DFT results

Crystal, Space group, System, Theory, Remark, Result
La2YRhPd2Sn3, "Amm2, #38", "(010) surface plane, film thickness 19.6 Å", r2SCAN meta-GGA, -, work function 2.61 eV
Sc4ZrCu, P4/mmm, "neutral Cu interstitial, 24-atom cell, from the pure elements", BLYP, doubtful: it includes the strain energy of another functional's geometry, defect formation energy 0.49 eV
rhombohedral KO3I, -, "(11-20) surface plane, film thickness 6.2 Å", r2SCAN meta-GGA, -, mean distance to the nearest neighbour 1.987 Å; distance between the film's outermost nuclei 4.938 Å; shortest distance between two atoms 1.798 Å
K2NiF4-type Ca2SiO4, I4/mmm, "Ta substituting for Ca, 1 in 10", GGA-PBEsol, -, net spin moment of the cell 3 μB
WFePt2, "I4/mmm, #139", "(100) surface plane, film thickness 7.5 Å", HSE06 hybrid DFT, -, work function 4.91 eV
AlNbO4, "C2/c, #15", -, DD-RSH-CAM, -, calculated band gap 5.10 eV
MgZnO2, "Pmc21, #26", "neutral interstitial zinc, 32-atom supercell, elemental reference states", DFT-LDA, doubtful: it includes the strain energy of another functional's geometry, defect formation energy 3.80 eV
NaAgAlBS4, "C2, #5", -, HSE06 hybrid DFT, -, onset of strong absorption (10 per μm) 4.252 eV; reflectance at 589 nm 16.97 %; refractive index at 589 nm 2.401; extinction coefficient at 589 nm 0.000; refractive index at 193 nm 2.936; extinction coefficient at 193 nm 1.592